Simulation summary

According to PBEsol, Mo2TaTiO6 in R3 has a density of states within about 0.2 eV of the Fermi energy of 0.697 states/eV per atom.

According to r²SCAN, Sn4CuAuPd2 in P-3m1 has a B0 of 103 GPa.